DFT results

Task: estimate the DFT (PBE) result for In substituting for Cd (site 2 of 3) in CdZnO2 in P3m1 (1 in 12).
Answer: length of lattice vector a 3.444 Å, lattice parameter c 17.00 Å, average bond length at the dopant site (4 nearest neighbors) 2.102 Å and lattice volume change on a per-atom basis 0.366 %

Task: estimate the DFT (PBE) result for zinc-blende InAs in F-43m.
Answer: length of lattice vector a 6.190 Å, density ρ 5.313 g cm⁻³, mean NN distance 2.681 Å and In–neighbour distance averaged over the 4 closest atoms 2.681 Å
When it is measured, a = 6.04 Å (cubic) and the density is 5.66 g/cm³ (given as specific gravity).

Task: estimate the DFT (PBEsol) result for a cobalt-for-nickel substitution (next to 8 Al and 3 Ti) in Ti2Ni2Cu2Al9 in P3m1, trigonal (doped with 25% cobalt).
Answer: length of lattice vector a 4.094 Å, lattice parameter c 15.77 Å, average bond length at the dopant site (11 nearest neighbors) 2.593 Å and lattice volume change on a per-atom basis -0.131 %

Task: estimate the DFT (PBEsol) result for a tungsten-for-molybdenum substitution in MoFe2B4 in Immm, orthorhombic (sublattice concentration 1/5).
Answer: length of lattice vector a 2.960 Å, lattice parameter b 3.064 Å, lattice parameter c 12.49 Å, average bond length at the dopant site (12 nearest neighbors) 2.367 Å and lattice volume change on a per-atom basis 0.084 %

Task: estimate the r2SCAN meta-GGA result for a hydrogen-for-oxygen substitution (next to 2 Ta) in TaNbO5 in Pm, monoclinic (sublattice concentration 1/20).
Answer: length of lattice vector a 3.826 Å, lattice parameter b 3.850 Å, lattice parameter c 6.799 Å, average bond length at the dopant site (2 nearest neighbors) 1.959 Å and lattice volume change on a per-atom basis -0.533 %

Q: What does DFT (PBE) give for BNT (NaBiTi2O6) in C2/m, monoclinic?
A: The length of lattice vector a is 10.91 Å, the lattice parameter b is 5.457 Å and the lattice parameter c is 5.697 Å.

Task: estimate the DFT (PBE) result for NbTi3C4 in R-3m, rhombohedral.
Answer: length of lattice vector a 3.096 Å and lattice parameter c 30.23 Å

Q: What does r2SCAN meta-GGA give for Fe substituting for Mn in Cs2MnTe2 in C2/c (1 in 6)?
A: The length of lattice vector a is 10.73 Å, the lattice parameter b is 15.40 Å, the lattice parameter c is 7.152 Å, the average bond length at the dopant site (4 nearest neighbors) is 2.710 Å and the lattice volume change on a per-atom basis is -0.430 %.